{"compound": "gas-phase dissociation Ca(allyl)2⁺ → Ca(allyl)⁺ + allyl", "method": "ωB97M-V//ωB97X-D3(BJ)", "remark": "not checked against measurements", "dissociation energy at 0 K [eV]": 0.99}
{"compound": "the gas-phase ion-pair formation e⁻ + CF3CN → CF3⁺ + CN⁻ + e⁻", "system": "parent molecule: trifluoroacetonitrile", "method": "B2GP-PLYP-D3(BJ)//ωB97X-D3(BJ)", "remark": "not checked against measurements", "thermochemical threshold energy at 0 K [eV]": 9.99}
{"compound": "Sr substituting for Hf at the 180° domain wall on (100) in ferroelectric orthorhombic (Pca2_1) HfO2", "system": "with the tetragonal pattern kept and the polar layers in register, charge -2, defect at (0, 0, 0) of the non-polar parent's cell, one defect per 51 Å² of wall", "method": "PBEsol on r2SCAN+rVV10 geometries", "remark": "not checked against measurements; uncorrected for its images' field, which can attract the wall", "size of its energy difference between the two domains [eV]": 0.009}
{"compound": "freestanding ZrO2 membrane with (110) faces and 8 cation layers, derived from the polar oIII polymorph (Pca2_1)", "system": "polar axis c, with 3 HF taken up on each face per 37 Å² cell", "method": "r2SCAN+rVV10", "remark": "not checked against measurements", "mean bond length in cation layer 1 (counted from the surface, mean of both faces) [Å]": 2.115, "mean bond length in cation layer 2 (counted from the surface, mean of both faces) [Å]": 2.132, "mean bond length in cation layer 3 (counted from the surface, mean of both faces) [Å]": 2.146, "mean bond length in cation layer 4 (counted from the surface, mean of both faces) [Å]": 2.144}
{"compound": "the gas-phase reaction POCl3 + NH3 → POCl2(NH2) + HCl", "method": "transition-state theory on ωB97M-V//PBE0-D3(BJ)", "remark": "not checked against measurements; the barrier from the reactants' complex may be much higher", "log10 of the rate per molecule in s⁻¹ under 100 Pa of the co-reactant (200 °C)": -8.6, "log10 of the rate per molecule in s⁻¹ under 100 Pa of the co-reactant (300 °C)": -6.6, "log10 of the rate per molecule in s⁻¹ under 100 Pa of the co-reactant (400 °C)": -5.2}
{"compound": "CH3C(CH3)NH* on Co/Si-terminated CoSi(100)", "method": "detailed balance with unit sticking on optB88-vdW//rev-vdW-DF2", "remark": "the same calculation in rev-vdW-DF2 missed its lab check on binding energies", "log10 of the desorption rate constant in s⁻¹ (200 °C)": 1.1, "log10 of the desorption rate constant in s⁻¹ (300 °C)": 4.1, "log10 of the desorption rate constant in s⁻¹ (400 °C)": 6.2}
{"compound": "monoclinic ZrO2 (P21/c) alloyed with Ge at 6.25% of the metal sites", "system": "clamped to the polar phase's (001) plane at 0% biaxial strain, in its own lowest orientation, one quasi-random Zr30Ge2O64 cell", "method": "r2SCAN+rVV10", "remark": "not checked against measurements", "shortest edge of the pseudocubic cell [Å]": 5.042, "middle edge of the pseudocubic cell [Å]": 5.269, "longest edge of the pseudocubic cell [Å]": 5.296}
{"compound": "beta-Si3N4", "space_group": "P63/m", "system": "O on N's site next to a vacancy of N, charge 0, on the N site with 3 Si at 1.73 Å and the N site with 3 Si at 1.73 to 1.74 Å, atom: N with 3 Si at 1.71 to 1.72 Å, 3.1 Å from the defect", "method": "r2SCAN ΔSCF", "remark": "such values missed their lab check", "core-level N 1s binding-energy shift (relative to the same site in the perfect crystal) [eV]": -0.56, "core-level N 1s binding-energy shift (relative to the mean over N's sites in the perfect crystal) [eV]": -0.46, "initial-state part of the N 1s shift (relative to the same site in the perfect crystal) [eV]": -0.50, "final-state (screening) part of the N 1s shift (relative to the same site in the perfect crystal) [eV]": -0.06}
{"compound": "SiO2 (amorphous, dried, strained exposed Si, 1.4 free OH/nm²)", "system": "reaction PCl3 → PCl2* + Cl* (opening one of the surface's Si-O bonds), 1.45 nm² cell, gas at 10 Pa", "method": "transition-state theory on r2SCAN+rVV10", "remark": "this method missed its lab check on sticking probabilities; one patch of a glass that a learned potential made; the product can fall back, so it assumes a further step that takes 1 s; the slab has a lower form", "log10 of the net rate per site in s⁻¹, ignoring competing reactions (150 °C)": 0.4, "log10 of the net rate per site in s⁻¹, ignoring competing reactions (250 °C)": 0.2, "log10 of the net rate per site in s⁻¹, ignoring competing reactions (350 °C)": -0.7, "log10 of the net rate per site in s⁻¹, ignoring competing reactions (450 °C)": -2.4}
{"compound": "N_O in amorphous In-Ga-Zn-O (In:Ga:Zn = 2:2:1)", "system": "at an O site originally bonded to Ga at 1.86 Å, In at 2.09 Å, In at 2.23 Å", "method": "r2SCAN meta-GGA", "remark": "a learned potential made the glass; not checked against measurements, and a related check on crystals missed; a single hole may be bound too weakly; one site in one model; includes a lasting rearrangement of the glass", "effective correlation energy U [eV]": 0.54}
{"compound": "IGZO", "space_group": "P2/m, monoclinic", "system": "Li-vacancy pair (Li_{Zn}–V_{In}), with its cations ordered, on the In site with 6 O neighbours at a mean 2.19 Å, net spin 3 μB at charge +1 and 2 μB at charge 0", "method": "HSE06 hybrid DFT", "remark": "the same atoms are lower as another defect; such energies were too low in their lab check", "vertical emission energy if radiative (electron capture at charge +1) [eV]": 1.36, "vertical photoionization energy (hole release from charge +1) [eV]": 1.66}
{"compound": "breakup of surface-bound Rh(CO) into surface-bound Rh and CO fragments on (111)-oriented rhodium predosed with oxygen to a surface density of 7.9 atoms/nm²", "system": "1.01 nm² cell", "method": "r2SCAN+rVV10//rev-vdW-DF2", "remark": "the same calculation in rev-vdW-DF2 missed its lab check on clean surfaces' barriers; the layer rearranges into a higher form than its reference, and a lower one may exist; the search may have missed a lower arrangement of the layer; the slab's lower magnetic state isn't used", "activation barrier from the adsorbed reactant [eV]": 0.62, "reverse activation barrier from the separately adsorbed products [eV]": 0.76, "energy of the transition state less that on the clean surface, both relative to the gas [eV]": 1.45}
{"compound": "a free-standing (100) film of 5 cation layers cut from rutile (P42/mnm) TiO2", "system": "bare", "method": "HSE06 on r2SCAN+rVV10 geometries", "remark": "this method missed its lab check; the k-mesh can miss a band edge", "ionisation energy (from the bulk band edge, mean of both faces) [eV]": 8.47}
{"compound": "dissociation of gaseous Zr(SiCl3)Cl3⁻ into ZrCl3 and SiCl3⁻", "method": "ωB97M-V//ωB97X-D3(BJ)", "remark": "not checked against measurements", "dissociation energy at 0 K [eV]": 1.91}
{"compound": "amorphous InGaZnO_x (In/Ga/Zn molar ratio 10/1/1)", "system": "O atom (bonded to 4 In; to 3 In without the defect; 3.52 Å from the defect) at an O vacancy (charge 0; the missing O was bonded to 3 In; nearest metals In at 1.7 Å, In at 2.1 Å, In at 2.1 Å, In at 3.1 Å and In at 3.6 Å)", "method": "r2SCAN meta-GGA", "remark": "such values missed their lab check; a learned potential made the glass", "quadrupole coupling C_Q of ¹⁷O [MHz]": 3.23, "field-gradient asymmetry η": 0.55}
{"compound": "reaction CNH* → CN* + H* on Al/Ni-terminated NiAl(110) precovered with 6.4 CN per nm²", "system": "0.94 nm² cell", "method": "RPBE//rev-vdW-DF2", "remark": "not checked against measurements; the layer rearranges into a higher form than its reference, and a lower one may exist", "reaction energy (each species adsorbed separately) [eV]": 0.32}
{"compound": "the aqueous cleavage of the Si-C bond of SiF3-CH3 (a cluster model of a low-k organosilicate) by acid hydrolysis with H3O⁺", "system": "4 further explicit waters, etchant at 1 mol/L, associative path", "method": "r2SCAN-D4/SMD//B3LYP-D4", "remark": "this method missed its lab check; probably too high, as the hydronium must stay beside the bond", "Gibbs energy of the reactant complex relative to the separated reactants (25 °C) [kJ/mol]": 28.9, "Gibbs energy of the first transition state relative to the separated reactants (Si-O forms and H transfer, 25 °C) [kJ/mol]": 67.1, "Gibbs energy of the intermediate relative to the separated reactants (adduct, 25 °C) [kJ/mol]": 64.8, "Gibbs energy of the second transition state relative to the separated reactants (Si-O forms, Si-C breaks and H transfer, 25 °C) [kJ/mol]": 151.5, "Gibbs energy of the product complex relative to the separated reactants (25 °C) [kJ/mol]": -47.0}
{"compound": "gaseous ZnCl(dmp)", "system": "name: chloro(3-dimethylaminopropyl)zinc", "method": "binary-encounter-Bethe (BEB) theory on Hartree-Fock orbitals with an ωB97M-V threshold", "remark": "not checked against measurements", "peak total electron-impact ionization cross section [Å²]": 20.5, "electron energy at the peak of the ionization cross section [eV]": 78}
{"compound": "the second transition state in the aqueous cleavage of the Si-N bond of SiF-NH at a corner of the cage Si4(NH)6, whose other corners bear H (a cluster model of silicon nitride) by water (helped by H3PO4)", "system": "3 further explicit waters, etchant at 1 mol/L, associative path; at this point: H transfer", "method": "ωB97M-V/SMD//B3LYP-D4", "Si-N Wiberg bond order (bond to the leaving group)": 0.78, "intrinsic atomic orbital charge on the central Si [e]": 1.81, "intrinsic atomic orbital charge on the leaving N [e]": -1.19}
{"compound": "third transition state in the aqueous cleavage of the Si-C bond of Si(CH2SiH3)2F-CH2SiH3 (a cluster model of SiC or SiCO) by water", "system": "3 further explicit waters, in pure water, associative path; at this point: Si-C breaks and 2 H transfers", "method": "ωB97M-V/SMD//B3LYP-D4", "Si-C Wiberg bond order (bond to the leaving group)": 0.18, "intrinsic atomic orbital charge on the central Si [e]": 1.71, "intrinsic atomic orbital charge on the leaving C [e]": -1.20}
{"compound": "amorphous InGaZnO_x (In/Ga/Zn molar ratio 2/3/1)", "system": "O atom (bonded to 2 In and 1 Ga; 3.16 Å from the defect) (the higher in coupling of 2 such) at interstitial H (charge +1; as a hydroxyl; nearest metals In at 2.7 Å, In at 2.8 Å, In at 2.9 Å, In at 2.9 Å and In at 3.0 Å)", "method": "HSE06 on r2SCAN geometries", "remark": "such values missed their lab check; a learned potential made the glass", "quadrupole coupling C_Q of ¹⁷O [MHz]": 6.50}
{"compound": "*CCCCC → *CCC + *C2 on the Al-terminated (100) facet of RuAl", "method": "harmonic transition-state theory on RPBE//rev-vdW-DF2", "log10 of the forward rate constant in s⁻¹ (200 °C)": -5.4, "log10 of the forward rate constant in s⁻¹ (300 °C)": -2.2, "log10 of the forward rate constant in s⁻¹ (400 °C)": 0.0, "log10 of the backward rate constant in s⁻¹ (300 °C, per site at unit coverages)": 6.3}
{"compound": "CH2CCH* + O* -> CHCCH* + OH* on Mo (321)", "method": "harmonic transition-state theory on rev-vdW-DF2", "remark": "this method missed its lab check on barriers", "log10 of the forward rate constant in s⁻¹ (200 °C, per site at unit coverages)": -2.5, "log10 of the forward rate constant in s⁻¹ (300 °C, per site at unit coverages)": 0.2, "log10 of the forward rate constant in s⁻¹ (400 °C, per site at unit coverages)": 2.1, "log10 of the backward rate constant in s⁻¹ (300 °C, per site at unit coverages)": 3.1}
{"compound": "gas-phase reaction Al(nBu)Cl2 → AlHCl2 + C4H8", "system": "C4H8: 1-butene", "method": "transition-state theory on PBE0-D3(BJ)", "remark": "not checked against measurements; the saddle lies below the separated products", "log10 of the high-pressure rate constant in s⁻¹ (200 °C)": -1.9, "log10 of the high-pressure rate constant in s⁻¹ (300 °C)": 0.7, "log10 of the high-pressure rate constant in s⁻¹ (400 °C)": 2.6}
{"compound": "reaction Ru(EtCp)(dmpd)* → Ru(EtCp)* + dmpd* on Ru(10-15)", "system": "dmpd: 2,4-dimethylpentadienyl", "method": "r2SCAN+rVV10//rev-vdW-DF2", "remark": "this method puts whole depositions too far uphill", "reaction energy (each species adsorbed separately) [eV]": -2.72}
{"compound": "cyclo[CH2CHCHCHCHCHCHCH]_ads → cyclo[CCHCH2CHCHCHCHCH]_ads + H_ads at the copper (111) surface", "method": "harmonic transition-state theory on rev-vdW-DF2", "remark": "this method missed its lab check on barriers", "log10 of the forward rate constant in s⁻¹ (200 °C)": -0.7, "log10 of the forward rate constant in s⁻¹ (300 °C)": 1.8, "log10 of the forward rate constant in s⁻¹ (400 °C)": 3.6, "log10 of the backward rate constant in s⁻¹ (300 °C, per site at unit coverages)": 7.8}
{"compound": "monoclinic (P21/c) Hf0.5Zr0.5O2 with Y on 3.12% of the cation sites, Ga on 3.12% of the cation sites and compensating vacancies on 1.56% of the O sites", "system": "stress-free, one quasi-random Hf15Zr15YGaO63 cell", "method": "r2SCAN+rVV10", "remark": "not checked against measurements", "energy relative to the polar Pca21 phase [meV per formula unit]": -32.1}
{"compound": "a-Al2O3 with a surface OH coverage of 7.2 per nm²", "system": "tetrakis(dimethylamido)hafnium adsorbed on a full inhibitor layer of ethanol (bound by EtOH + OH* → C2H5O* + H2O; 5.4 per nm²), less one molecule per cell,, 1.11 nm² cell, gas at 10 Pa", "method": "transition-state theory on optB88-vdW//r2SCAN+rVV10", "remark": "not checked against measurements; one patch of a glass that a learned potential made; the slab has a lower form; with estimated vibrations", "log10 of the equilibrium fractional coverage by the intact molecule, ignoring reactions (250 °C)": -4.6}
{"compound": "wurtzite aluminum nitride", "system": "substitutional B impurity at the Al site, neutral, 1e20 defects/cm³, averaged over directions", "method": "HSE06 (partly with r2SCAN force constants) + T-matrix and Boltzmann transport", "remark": "the same calculation in r2SCAN missed its lab check", "lattice thermal conductivity at 300 K (with only the defect's mass change) [W/(m K)]": 293, "lattice thermal conductivity at 300 K (with only the defect's force-constant change) [W/(m K)]": 266}
{"compound": "HfO2", "space_group": "Pca21", "system": "vanadium (V, which isn't a vacancy) on Hf's site, with the pure elements as reservoirs", "method": "r2SCAN with HSE06 band edges", "remark": "not checked against measurements", "formation energy with Fermi level in mid gap [eV]": 4.08, "most stable charge with Fermi level in mid gap [e]": -1}
{"compound": "cubic yttrium(III) oxide", "system": "substitutional N impurity at the O site, charge +2, spin 1/2, about C1 symmetry, nucleus: Y with 5 O at 2.20 to 2.27 Å and 1 N at 2.30 Å, 2.3 Å from the atom with the most spin", "method": "DD-PBE0 on HSE06 geometries", "net spin on the atom (in its Voronoi cell) [electrons]": -0.005}
{"compound": "an O vacancy near the interface of SiO2 on Si0.75Ge0.25(001) strained to Si", "system": "5.7 Å into the amorphous SiO2 from interface 1, total charge 0, reaction: Si-Si + H2 → Si-H + H-Si", "method": "r2SCAN+rVV10", "remark": "one path at one site in one model; not checked against measurements", "energy of the initial state relative to the neutral site alone and H2 in the gas [eV]": 0.46, "energy of the transition state relative to the neutral site alone and H2 in the gas [eV]": 2.14, "energy of the final state relative to the neutral site alone and H2 in the gas [eV]": -1.21}